DFT results

crystal	space group	case	functional	remark	result	expt.
TiSi (titanium monosilicide)	No. 65	-	DFT (r2SCAN)	-	average DOS within approximately ±0.2 eV of the Fermi level 0.512 states/eV per atom; mean magnitude of the group velocity on the Fermi surface 4.607 10⁵ m/s	-
Hg$_2$Be$_4$Se$_3$Te$_3$	No. 156	-	r²SCAN0	-	calculated min. direct gap 1.481 eV	-
ordered SnSe$_{0.5}$Te$_{0.5}$	-	two-dimensional structure	DFT (r2SCAN)	-	IP 4.18 eV	-
Li$_2$AgF$_3$	No. 164	under 4.5 GPa pressure	DFT-LDA	-	photon energy at which the absorption coefficient reaches 10 μm⁻¹ 3.742 eV; spectral reflectance at 589 nm 9.880 %; RI at 589 nm 1.917; Im(ñ) at 589 nm 0.000; RI at 193 nm 1.339; Im(ñ) at 193 nm 0.590	-
W$_3$VMn$_8$	No. 156	-	MACE-MPA-0 (machine-learned potential)	-	enthalpy of formation -0.16 eV atom⁻¹	-
PtAg	No. 59	-	HSEsol	-	average DOS within approximately ±0.4 eV of the Fermi level 0.317 states/eV per atom	-
Ba$_2$PbTeO$_6$	No. 12	-	hybrid DFT (HSE06)	-	mean atomic volume 16.2 Å³ per atom	-
InAl$_4$As$_4$Sb	No. 119	ε$_{biax}$ = +0.8% in the (001) plane	MACE-MPA-0 (machine-learned potential)	-	mean atomic volume 25.9 Å³ per atom	-
Nb$_2$GeSTe	No. 156	-	r²SCAN+D3(BJ)	-	mass density 6.494 g cm⁻³; average distance from each atom to its closest neighbor 2.592 Å; cell parameter a 3.636 Å; c lattice constant 9.337 Å; average nearest-neighbor distance at the 6-coordinate Ge site 2.555 Å	-
MgCd$_3$Se$_3$Te	No. 38	-	DFT (PBEsol)	-	electron band mass 0.08 m0	-
rhombohedral divanadium trioxide	-	+2% uniaxial deformation along [11$\bar{2}$0]	hybrid DFT (HSE06)	doubtful	calculated bandgap energy 0.71 eV	unstrained V2O3 (phase not stated): band gap 0.66 eV (low-temperature insulating phase)
CdBe$_4$S$_3$Te$_2$	No. 44	+1.12% shear, axes [001] and [100]	HLE16	-	hole conductivity effective mass (directional harmonic mean) 0.557 m0	-